Computed values

Within WC, a sheet of MoS2 (+2.4% biaxial strain in its plane) is found to have an energy relative to the unstrained cell of 16.17 meV/atom and a mean in-plane stress, positive in tension of 3.780 N/m. Sb₃B₅N₈ (space group No. 156) was studied in PET-OMat-S (machine-learned potential) (remark: doubtful: it includes the strain energy of another functional's geometry), where its energy of formation equals 0.17 eV per atom. SrPt₂BiP (space group No. 107) was studied in PBEsol, where its density of states within about 0.2 eV of the Fermi level equals 0.502 states/eV per atom. Within SevenNet-l3i5 (machine-learned potential), ordered Ge₀.₂Sn₀.₈ (space group No. 166) (+2.4% [010] uniaxial strain) is found to have an energy relative to the unstrained cell of 1.427 meV/atom and a uniaxial stress, positive in tension of 0.569 GPa. ordered GeS₀.₅Te₀.₅ (space group No. 8) (+1.2% [100] uniaxial strain) was studied in PBEsol, where its energy relative to the unstrained cell equals 0.420 meV/atom and its uniaxial stress, positive in tension equals 0.552 GPa. rutile SnO2 (space group P42/mnm) was studied in PBE (remark: without LO-TO splitting), where its top optical phonon equals 684 cm⁻¹. In the lab, SnO2 (P42/mnm) shows a highest zone-centre phonon of 776 cm⁻¹ (rutile, single crystal, B2g, Raman). Within PBE, Ga₂AlAs₂P (space group No. 119) is found to have a lowest optical phonon at the zone centre (negative if imaginary) of 79.91 cm⁻¹. Within PBE+D3(BJ), w-BN (space group P63mc) (+1% uniaxial strain along [0001]) is found to have a static permittivity of 6.9. Measurements on unstrained BN (cubic) find a static permittivity of 7.1 (polycrystal, 298 K, hot-pressed compact of crystallites, infrared reflectivity oscillator analysis). Within PBE+U, K₂VF₆ (space group No. 63) is found to have a lattice constant a of 5.859 Å, a lattice constant b of 13.71 Å and a lattice constant c of 6.960 Å. Within r2SCAN, ZnInAlO4 (space group Imma) (-1.5% uniaxial strain along [010]) is found to have a lattice constant a of 5.910 Å, a lattice constant b of 6.029 Å, a lattice constant c of 8.636 Å, a density of 5.854 g/cm³, a mean distance to the nearest neighbour of 1.968 Å and a shortest distance from O to its first shell of neighbours of 1.912 Å. SnHgS₂ (space group No. 160) was studied in HSE06@PBE, where its calculated band gap equals 0.99 eV. NaLaO2 (space group R-3m) was studied in PBEsol, where its volume equals 15.9 Å³ per atom. HfVSi₈C₁₀ (space group No. 8) was studied in PBE, where its density of states within about 0.4 eV of the Fermi level equals 0.148 states/eV per atom, its spin polarisation near the Fermi level equals 70.84 % and its largest spin moment on one atom equals 0.833 μB. PtPdSe2S2 (space group P21/c) (+0.8% biaxial strain in the (001) plane) was studied in PBEsol (remark: doubtful: the k-points may have missed a band edge, or a crossing of bands), where its mean electron mass equals 0.68 electron masses. Within SevenNet-l3i5 (machine-learned potential), TaVCo₆ (space group No. 187) is found to have a shear modulus (Hill average) of 68.40 GPa, a Young's modulus (Hill average) of 187.8 GPa, an elastic constant C11 of 345.9 GPa, an elastic constant C12 of 209.8 GPa, an elastic constant C13 of 184.9 GPa and an elastic constant C33 of 366.4 GPa. Within PBE, Mg4SiGe3N8 (space group P1) (remark: doubtful) is found to have a hole mass (harmonic mean over directions) of 2.160 m_e.